Computed values

(11-20) CoAgCu surface in P3m1, 5.3-Å-thick slab by PBEsol (remark: not the ground state) → density of states within about 0.2 eV of the Fermi energy 0.810 states/eV per atom, DOS spin polarization near E_F -53.38 %, largest on-site spin moment 1.824 μB
(100) La2BiO2 surface in I4/mmm, 8.2-Å-thick slab by RPBE+D3 → density of states within about 0.2 eV of the Fermi energy 0.314 states/eV per atom
(111) fluorite-type nickel disilicide surface, 6.2-Å-thick slab by PBE → density of states within about 0.2 eV of the Fermi energy 0.443 states/eV per atom
MoCo, (101)-oriented film, t_film ≈ 8 Å, surface ∥ parent {111}_cubic by PBE → density of states within about 0.2 eV of the Fermi energy 1.270 states/eV per atom